Q: What does r2SCAN meta-GGA give for tetragonal (P42/nmc) ZrO2 with Ge on 25% of the cation sites (stress-free, one quasi-random Zr24Ge8O64 cell) (remark: not checked against measurements; the tetragonal cell is distorted, and is tetragonal only on average)?
A: The ε_∞ (mean) is 4.78.

Task: estimate the DFT (PBEsol) result for tantalum- and nitrogen-doped tetragonal ZrO2 (space group P42/nmc) with Ta on 3.12% of the cation sites and N on 1.56% of the anion sites (0 GPa, Zr31TaO63N quasirandom supercell, single configuration) (remark: not checked against measurements).
Answer: ε_∞ (mean) 5.66

Task: estimate the r2SCAN meta-GGA result for Pr-substituted polar orthorhombic ZrO2 with Pr on 6.25% of cation sites and 1.56% of the O sites vacant to compensate it (0 GPa, Zr30Pr2O63 quasirandom supercell, single configuration) (remark: not checked against measurements).
Answer: ε_∞ (mean) 4.98

Task: estimate the r2SCAN meta-GGA result for polar orthorhombic (Pca21) ZrO2 with Al on 12.5% of the cation sites, Si on 6.25% of the cation sites and compensating vacancies on 3.12% of the O sites (stress-free, one quasi-random Zr26Al4Si2O62 cell) (remark: not checked against measurements; the polar phase is strongly distorted).
Answer: ε_∞ (mean) 4.65

Task: estimate the HSE06 hybrid DFT result for Y-doped m-HfO2 (P21/c, 6.25% cation substitution, 1.56% of O sites vacant for charge compensation, dopants filling successive cation planes normal to the polar-phase c axis) (Hf30Y2O63 supercell, cell shape and volume relaxed to zero stress) (remark: not checked against measurements).
Answer: ε_∞ (mean) 4.20

Q: What does r²SCAN+rVV10 give for magnesium-doped tetragonal HfO2 (space group P42/nmc) with Mg on 3.12% of its cation sites and compensating vacancies on 1.56% of its O sites (coherent with the (111) plane of the polar phase at 0% biaxial strain, in its own most stable orientation, one SQS supercell (Hf31MgO63)) (remark: not checked against measurements; the tetragonal cell is distorted, and is tetragonal only on average)?
A: The ε_∞ (mean) is 4.67.

Q: What does r2SCAN meta-GGA give for monoclinic (P21/c) Hf0.5Zr0.5O2 with Lu on 6.25% of the cation sites and Ta on 6.25% of the cation sites (stress-free, one quasi-random Hf14Zr14Lu2Ta2O64 cell) (remark: not checked against measurements)?
A: The ε_∞ (mean) is 4.72.

Task: estimate the r2SCAN meta-GGA result for tetragonal (P42/nmc) HfO2 with Ce on 3.12% of the cation sites (stress-free, one quasi-random Hf31CeO64 cell) (remark: not checked against measurements).
Answer: ε_∞ (mean) 4.81

Q: What does r²SCAN+rVV10 give for Gd+Ta co-substituted HfO2 with the tetragonal P42/nmc structure (cation-site fractions: 6.25% Gd, 6.25% Ta) (0 GPa, Hf28Gd2Ta2O64 quasirandom supercell, single configuration) (remark: not checked against measurements; the tetragonal cell is distorted, and is tetragonal only on average)?
A: The ε_∞ (mean) is 4.77.

Q: What does r2SCAN meta-GGA give for Y+Nb co-substituted HfO2 with the tetragonal P42/nmc structure (cation-site fractions: 12.5% Y, 12.5% Nb) (0 GPa, Hf24Y4Nb4O64 quasirandom supercell, single configuration) (remark: not checked against measurements; the tetragonal cell is distorted, and is tetragonal only on average)?
A: The ε_∞ (mean) is 4.79.

Task: estimate the DFT-LDA result for tetragonal (P42/nmc) ZrO2 with Al on 6.25% of the cation sites and Ta on 6.25% of the cation sites (clamped to the polar phase's (001) plane at 0% biaxial strain, in its own lowest orientation, one quasi-random Zr28Al2Ta2O64 cell) (remark: not checked against measurements; the tetragonal cell is distorted, and is tetragonal only on average).
Answer: ε_∞ (mean) 5.43

Task: estimate the DFT (PBEsol) result for Hf0.5Zr0.5O2:Te (6.25 cat%) in the monoclinic P21/c phase (0 GPa, Hf15Zr15Te2O64 quasirandom supercell, single configuration) (remark: not checked against measurements).
Answer: ε_∞ (mean) 5.28